Simulation summary

## organosilicate glass (SiCOH) with one methyl group to three Si (modelled as Si30C10O55H30), reaction Si-O + HBr → Si-Br + H-O of one molecule with one Si-O bond, at one 1.62 Å bond picked as typical, with the attacked Si bonded to 4 O, and the leaving O to 2 Si at an angle of 137° to the bond
r2SCAN+rVV10 results
remark: the glass is a bond-switching model; rough, as the saddle's unstable mode wasn't resolved; the attacked bond doesn't fully break
ZPE correction to the barrier measured from the separated reactants (free gas and empty glass): 0.13 eV

## alpha-quartz GeO2 [P3121], S on O's site, net spin 0 μB at charge +2 and 1 μB at charge +1, in a metastable form at charge +1
DD-r2SCAN results
remark: it has rearranged away from the named sites; the same atoms are lower as another defect
ΔQ (+2/+1): 8.46 amu^½ Å
maximum atomic displacement between charge states +2 and +1: 0.48 angstrom